Calculations on lanthanum copper antimonide (La4CuSb4) (space group #121) with DFT-r2SCAN yield a computed bandgap of 0.00 eV.

Calculations on CuAlTe2 (space group I-42d) with r²SCAN+rVV10 yield a crystallographic density Dx of 5.31 g cm⁻³, a formation energy with respect to competing phases of -32 meV/atom and a cohesive energy of 3.62 eV/atom. As measured, CuAlTe2 (I-42d) has a density of 5.5 g/cm³ (chalcopyrite).

Calculations on the (1 0 0) face of indium gallium sulfide (In7Ga5S18) (space group #8) with r²SCAN+rVV10 yield a semilocal ionisation potential IP = E_vac − EV of 6.92 eV and a semi-local DFT electron affinity (EA) of 4.78 eV.

With DFT-HSE06, we obtain for LuLaTeO6 (space group #19) a computed Eg (direct) of 5.16 eV.